With r²SCAN, we obtain for Ti5AlSb3 (space group #193) a bulk elastic modulus of 121 GPa.

Calculations on Cs2K5Mo3O13 (space group #13) with r2SCAN+U yield a bulk elastic modulus of 21 GPa.

With r²SCAN, we obtain for Pr7BiO8I8 (space group P4mm) a bulk elastic modulus of 24 GPa.

Calculations on CaZr(AsO4)(PO4) (space group I-4m2) with r²SCAN yield a bulk elastic modulus of 156 GPa.

Calculations on Sc2S3 (space group Fddd) with r2SCAN+rVV10 yield a bulk elastic modulus of 64 GPa.

Calculations on CaB2O4-I with r²SCAN yield a bulk elastic modulus of 84 GPa.

Calculations on ordered In0.5Ga0.5Te (space group #8) with r²SCAN yield a bulk elastic modulus of 15 GPa.

Calculations on K2ZnP2O7 (space group #136) with r²SCAN yield a bulk elastic modulus of 52 GPa.

With r²SCAN, we obtain for CsV4O10 (space group C2/m) a bulk elastic modulus of 66 GPa.

With r²SCAN, we obtain for Co2NiCuAl6 (space group #156) a bulk elastic modulus of 142 GPa.

Calculations on TlCa2Mo2ReO12 (space group I41/a) with r²SCAN yield a bulk elastic modulus of 59 GPa.

Calculations on HfZrN2 (space group I41/amd) with r²SCAN yield a bulk elastic modulus of 273 GPa.